Computed values

Au$_6$MnTi (P4/mmm, tetragonal) was studied in MACE-MPA-0 (machine-learned potential) (remark: without LO-TO splitting), where its highest phonon wavenumber at q = 0 (without LO–TO splitting) equals 173 cm-1.